Formula	Space group	Case	Method	Remark	Anisotropic hyperfine parameter b for ¹⁰⁵Pd (A∥ = a + 2b) [MHz]
monoclinic O<sub>2</sub>Zr	#14	Pd<sub>Zr</sub>, charge +2, spin 1, about C1 symmetry, nucleus: Pd with 6 O at 1.94 to 2.10 Å, part of the defect, 1.99 Å from the atom with the most spin	r²SCAN on HSE06 geometries	transition-metal guests' couplings missed their lab check; a lower, rearranged state exists; the orbital term is left out, and may be large	3.57
baddeleyite-type HfO<sub>2</sub>	-	Pd<sub>Hf</sub>, charge -1, spin 1/2, about C1 symmetry, nucleus: Pd with 6 O at 1.97 to 2.24 Å, part of the defect and with the most spin	r²SCAN on HSE06 geometries	transition-metal guests' couplings missed their lab check; the orbital term is left out, and may be large	-34.6